Crystal & Space group & Case & Functional & Electron effective mass [electron masses] \\
\hline
PbZrO3 & Amm2 & - & r2SCAN & 0.36 \\
HILi$_{6}$S$_{2}$ & C2 & -1.5% equibiaxial strain in (001) & PBEsol+D3 & 0.43 \\
In3GaTe4 & - & sheet & LDA & 0.14 \\
Cl$_{7}$Ga$_{4}$ & R$\bar{3}$m & 4 GPa & rev-vdW-DF2 & 0.54 \\
Mg4CdZnAs4 & Pm & - & vdW-DF-cx & 0.05 \\
ordered Sn$_{0.5}$Si$_{0.5}$O$_{2}$ & P6$_{3}$mc & - & SCAN & 0.49 \\
GeSnO4 & P63 & - & PBE & 0.45 \\
ordered MgGe$_{0.5}$Si$_{0.5}$O$_{3}$ & Cc & under +4.5% shear between [100] and [010] & PBE+D3(BJ) & 0.43 \\